{"compound": "hexagonal Au2SbTe", "space_group": "P-6m2, hexagonal", "system": "in the unit cell of Cu2SbTe", "method": "r2SCAN+SOC", "density of states within about 0.2 eV of the Fermi level [states/eV per atom]": 0.339}
{"compound": "K2TeBr4I2", "space_group": "I4/m", "system": "+1.5% biaxial strain in the (001) plane", "method": "r²SCAN", "lowest optical phonon at the zone centre (negative if imaginary) [cm⁻¹]": 16.77, "mean electronic relative permittivity": 4.021, "long-wavelength refractive index (mean over directions)": 2.005, "birefringence (extraordinary less ordinary index)": 0.178}
{"compound": "orthorhombic InAlPAs", "space_group": "Pmm2, orthorhombic", "method": "LDA", "volume [Å³/atom]": 24}
{"compound": "beta-TiBr3", "system": "at 3 gigapascals", "method": "r2SCAN+D3(BJ)", "change in volume [%]": -11.62}
{"compound": "RbNaCdSe2", "space_group": "I-4m2", "method": "TPSS", "remark": "doubtful: it includes the strain energy of another functional's geometry", "formation energy [eV/atom]": -1.0}
{"compound": "cubic Sr2YFeO6", "space_group": "Fm-3m, cubic", "method": "vdW-DF-cx", "remark": "not the ground state; doubtful: it includes the strain energy of another functional's geometry", "formation energy [eV/atom]": -2.8}
{"compound": "SrCuO6I", "space_group": "P312", "method": "PBEsol", "remark": "doubtful: two programs disagree under PBEsol", "net magnetic moment [μB/atom]": 0.2}
{"compound": "orthorhombic InGaAlP3", "space_group": "C222_1, orthorhombic", "method": "PBEsol", "hole mass (harmonic mean over directions) [m_e]": 0.241, "shear modulus (Hill average) [GPa]": 42.48, "Young's modulus (Hill average) [GPa]": 108.0, "Poisson's ratio (Hill average)": 0.272, "Vickers hardness (empirical estimate) [GPa]": 6.414}
{"compound": "rhombohedral PdNiSi4", "space_group": "R-3m, rhombohedral", "method": "HSE06", "volume [Å³/atom]": 14}
{"compound": "tetragonal Ga4NP3", "space_group": "P-4m2, tetragonal", "method": "PBEsol on HSE06 bands+SOC", "electron mobility at 300 K (mean over directions) [cm²/(V s)]": 1437, "electron mobility at 300 K (in the basal plane) [cm²/(V s)]": 1318, "electron mobility at 300 K (along c) [cm²/(V s)]": 1675, "hole mobility at 300 K (mean over directions) [cm²/(V s)]": 204.0, "hole mobility at 300 K (in the basal plane) [cm²/(V s)]": 228.6, "hole mobility at 300 K (along c) [cm²/(V s)]": 154.6}
{"compound": "Ag2LiAsTeSe3", "space_group": "P1", "method": "PBEsol", "formation energy [eV/atom]": -0.2}
{"compound": "tetragonal RbLiCl2", "space_group": "P4/nmm, tetragonal", "method": "PBEsol+D3(BJ)", "remark": "doubtful", "hole mass (harmonic mean over directions) [m_e]": 1.059}
{"compound": "PbSi3CGe3", "space_group": "Pmm2", "system": "+3.6% biaxial strain in the (100) plane", "method": "LDA", "volume [Å³/atom]": 21}
{"compound": "trigonal Hg3Zn3S4Se2", "space_group": "P3m1, trigonal", "method": "PET-MAD-S 1.6 (machine-learned potential)", "formation energy [eV/atom]": -0.6}
{"compound": "orthorhombic MgCdZn2O4", "space_group": "Cmmm, orthorhombic", "system": "shear strain of +1.5% between the [010] and [001] directions", "method": "PBEsol", "lowest optical phonon at the zone centre (negative if imaginary) [cm⁻¹]": -71.83}
{"compound": "cubic Ni4SnSiO8", "space_group": "F-43m, cubic", "system": "at 4 gigapascals", "method": "TM", "largest spin moment on one atom [μB]": 1.621}
{"compound": "BeZnS2", "space_group": "Pmc21", "method": "PET-MAD-S 1.6 (machine-learned potential)", "bulk modulus [GPa]": 84}
{"compound": "monoclinic Cu4TiTe3S", "space_group": "Cm, monoclinic", "method": "HSE06", "calculated band gap [eV]": 1.6}
{"compound": "orthorhombic ScCuSnS3", "space_group": "Ama2, orthorhombic", "method": "PBEsol", "hole mass (harmonic mean over directions) [m_e]": 0.519, "shear modulus (Hill average) [GPa]": 21.80, "Young's modulus (Hill average) [GPa]": 57.01, "Poisson's ratio (Hill average)": 0.307, "longitudinal speed of sound in a polycrystal [km/s]": 4.058}
{"compound": "rhombohedral NaBiTe2", "space_group": "R-3m, rhombohedral", "method": "PBEsol", "volume [Å³/atom]": 32}
{"compound": "monoclinic Mo3Te2SSe3", "space_group": "Cm, monoclinic", "method": "LDA", "remark": "doubtful", "mean electron effective mass [m_e]": 0.55}
{"compound": "rhombohedral InNbO3", "space_group": "R3m, rhombohedral", "method": "PBEsol", "formation energy [eV/atom]": -2.0}
{"compound": "tetragonal K2SrIn", "space_group": "P4/mmm, tetragonal", "method": "LDA", "remark": "doubtful", "mean Fermi velocity [10⁵ m/s]": 2.778}
{"compound": "rhombohedral TlScF6", "space_group": "R-3, rhombohedral", "system": "uniaxial strain ∥ [0001]: +3.6%, transverse dimensions constant", "method": "r²SCAN", "mean distance to the nearest neighbour [Å]": 2.043, "shortest distance from F to its first shell of neighbours [Å]": 2.024, "longest distance from F to its first shell of neighbours [Å]": 2.171}